Computed values

r²SCAN predicts that the (130) surface of ScMgCo4B4 (Cmmm, no. 65) (no spin) has a surface formation energy of 2.25 J m⁻².
r2SCAN+rVV10 gives the (131) surface of V5B6 (Cmmm, no. 65) a surface formation energy of 3.53 J m⁻².
the study of a defect (r2SCAN, against HSE06's band edges) gives interstitial Li in LaBiO4 (C2/c) a defect formation energy for a midgap Fermi level, minimized over the allowed atomic chemical potentials of 0.12 eV and a ΔEf of the interstitial (EF at mid-gap, μ of the pure element) of -3.28 eV.
r2SCAN+rVV10 predicts that NiRhAs6 (C2/m, no. 12) has a volumetric mass density of 6.86 g/cc, an energy relative to competing phases of 32 meV atom⁻¹, a cohesive energy of 3.97 eV atom⁻¹ and a D(EF) of 0.38 per eV per atom.